DFT results

Formula	Symmetry	Case	Theory	Electronic DOS in a window of about ±0.4 eV centered on the Fermi energy [states/eV per atom]
ZrSi2	C2/c	Au-for-Si substitution (next to 4 Si and 4 Zr), 1-in-20 replacement	r²SCAN+SOC	0.230